Calculated properties

Mo substituting for Ru at the Σ3 (112)[1-10] symmetric tilt grain boundary in CsCl-type RuAl, substituting on the most open Ru site, one solute atom per 0.87 nm²; DFT-r2SCAN (remark: not checked against measurements; the host has moments that may be an artifact); segregation energy relative to a substitutional site in bulk RuAl (negative = favorable segregation): 0.00 eV